{"compound": "TlTaO₄", "space_group": "P2/c", "method": "r2SCAN+rVV10", "remark": "doubtful: it includes the strain energy of another functional's geometry", "formation energy from the elements [eV atom⁻¹]": -2.23}